Calculated properties

Calculations on the reaction SiHCl3* → SiHCl2* + Cl* on Rh(100) with RPBE//rev-vdW-DF2 (remark: not checked against measurements) yield a ΔE of reaction with adsorbates at infinite separation of -1.64 eV.
Calculations on the decomposition of HCOOH* to COOH* + H* over Ru(0001) in the presence of coadsorbed cyclopentadienyl (Cp) at 1.9 nm⁻² (1.59 nm² of surface per periodic cell) with optB88-vdW//rev-vdW-DF2 (remark: not checked against measurements) yield a ΔE of reaction with adsorbates at infinite separation of -0.80 eV.